Calculations on ScTiFe2Re2 (#44) with r2SCAN+rVV10 (remark: doubtful: the cell and its end members may not have kept one structure) yield a ΔH_mix relative to ScTiFe4 (F-43m) and ScTiRe4 (F-43m) of 47.01 meV per atom.